Simulation summary

cubic perovskite NbSrO3, -2.4% isotropic strain within the (001) plane by AM05 (remark: doubtful: it includes the strain energy of another functional's geometry) -> strain energy E_s 3.232 meV/atom
ilmenite-type TiMnO3, uniaxial [0001] strain of -1% by MACE-MPA-0 (machine-learned potential) -> strain energy E_s 0.740 meV/atom, σ_uniaxial (tensile > 0) -2.075 GPa
rhombohedral Cu2Ni3Co2 (R3m), -2% isotropic strain within the (0001) plane by EAM (force field) -> strain energy E_s 10.45 meV/atom, ⟨σ_∥⟩ (tension positive) -7.833 GPa
orthorhombic ordered NiGe0.5Si0.5 (Pmn21), ε = -3.6% along [100], all other strain components zero by SevenNet-0 (machine-learned potential) -> strain energy E_s 9.227 meV/atom, σ_uniaxial (tensile > 0) -6.628 GPa
NaLiCu2Se2 (Immm), -1% biaxial strain in the (001) plane by DFT (PBEsol) -> strain energy E_s 0.498 meV/atom, ⟨σ_∥⟩ (tension positive) -0.322 GPa
ZrNbN2 (P4/mmm), +1.5% uniaxial strain along [100], other dimensions held by PET-MAD-S 1.6 (machine-learned potential) -> strain energy E_s 2.922 meV/atom, σ_uniaxial (tensile > 0) 5.293 GPa
monoclinic ordered Hf0.25Zr0.5Ti0.25Se2 (P2/m), +1% biaxial (100) strain at constant perpendicular cell length by r²SCAN+D3(BJ) -> strain energy E_s 2.048 meV/atom, ⟨σ_∥⟩ (tension positive) 1.422 GPa
dyscrasite (Ag3Sb) (Pmm2), -0.5% isotropic strain within the (001) plane by DFT (PBEsol) (remark: doubtful) -> strain energy E_s 0.367 meV/atom
SiGe (P-6m2), +2% uniaxial strain along [11-20], other dimensions held by Tersoff (force field) -> strain energy E_s 4.331 meV/atom, σ_uniaxial (tensile > 0) 3.226 GPa
Ge3Si3N8 (C2), +2.4% biaxial strain in the (010) plane by DFT (PBE) -> strain energy E_s 11.77 meV/atom, ⟨σ_∥⟩ (tension positive) 7.484 GPa
4H-SiC (P63mc), +4.5% biaxial strain in the (0001) plane, other dimensions held by DFT (PBEsol) -> strain energy E_s 71.74 meV/atom, ⟨σ_∥⟩ (tension positive) 22.29 GPa
SnSiO4 (Cmmm), +0.5% uniaxial strain along [100] by rigid-ion Morse (force field) -> strain energy E_s 0.242 meV/atom, σ_uniaxial (tensile > 0) 1.536 GPa
monoclinic In3Sc2Y3N8 (Cm), +2% isotropic strain within the (010) plane by DFT (r2SCAN) -> strain energy E_s 11.79 meV/atom, ⟨σ_∥⟩ (tension positive) 7.306 GPa
trigonal AlGa2P3 (P3m1), uniaxial [0001] strain of +2% by PET-OMAD-S (machine-learned potential) -> strain energy E_s 3.413 meV/atom, σ_uniaxial (tensile > 0) 2.740 GPa
trigonal AlGa2N3 (P3m1), -0.75% isotropic strain within the (0001) plane by SevenNet-l3i5+D3(BJ) (machine-learned potential) -> strain energy E_s 1.644 meV/atom, ⟨σ_∥⟩ (tension positive) -3.226 GPa
trigonal ordered In0.75Ga0.25Te0.25Se0.75 (P3m1), uniaxial [1-100] strain of -3.6% by PBE+D3(BJ) -> strain energy E_s 6.325 meV/atom, σ_uniaxial (tensile > 0) -1.911 GPa